First-principles data

formula	space group	theory	remark	result
Ba2Ca2Sb2S	I4/mmm	G0W0 from r²SCAN, with spin-orbit coupling where it matters, at 300 K	-	valence-band density of states mass from G₀W₀ 0.61 m_e
FO3TbTi	#12	TASK	4f levels left out	computed energy band gap 4.37 eV